Calculated properties

methylated amorphous SiO₂ with 2.8 Si-CH₃/nm² and 1.4 OH/nm² (model of SiOCH), reaction O-H* + Ge2H6 → O-GeH2(GeH3)* + H2, 1.45 nm² cell
functional: optB88-vdW//r²SCAN+rVV10
remark: r2SCAN+rVV10 missed its lab check on barriers; one patch of a glass that a learned potential made; the slab may have a lower form
activation barrier (from the adsorbed state): 1.95 eV
transition-state energy (relative to the separated reactants): 1.34 eV

Si(111) capped by a monolayer of H, one on each topmost Si, etch step Cl2(g) → Cl (on a further Si) + Cl (on a further Si), with the surface's Si-Si and Si-Si parted (the first reaction of Cl2 near the Ge-Si back bond of (*Si)GeCl3), 1.15 nm² cell
functional: r²SCAN+rVV10
remark: this method missed its lab check on barriers; another bond may react more easily
activation barrier (from the adsorbed state): 0.65 eV
transition-state energy (relative to the separated reactants): 0.38 eV
reverse barrier: 1.21 eV
overall barrier (largest rise from any state to a later one): 0.65 eV